{"formula": "V2W2O11", "sg": "C2/m", "case": "(001) surface", "xc": "r2SCAN+rVV10", "semilocal ionisation energy [eV]": 8.28, "semilocal electron affinity [eV]": 6.90}
{"formula": "NaLaTe2", "sg": "R-3m", "case": "(0001) surface", "xc": "r2SCAN+rVV10", "remark": "about 1.2 eV more on a face of like energy", "semilocal ionisation energy [eV]": 3.88, "semilocal electron affinity [eV]": 2.12}
{"formula": "TiSnWO7", "sg": "P21/c", "case": "(001) surface", "xc": "r2SCAN+rVV10", "semilocal ionisation energy [eV]": 8.75, "semilocal electron affinity [eV]": 6.87}
{"formula": "HgBeO2", "sg": "P21", "case": "(001) surface", "xc": "r2SCAN+rVV10", "semilocal ionisation energy [eV]": 7.18, "semilocal electron affinity [eV]": 5.44}